Simulation summary

Task: estimate the the learned potential PET-MAD result for CuI5Tl4 in I4/m.
Answer: MLIP-only relaxed energy of the most stable alternative structure found minus that of the crystal -70 meV per atom